Ag1 In3 P2 Se2 (P-4m2, tetragonal) / HSE06+D3 / calculated direct band gap 1.06 eV / calculated energy gap including spin-orbit interaction 1.01 eV / ρ 5.40 g/cm³ / energy relative to competing phases 11 meV atom⁻¹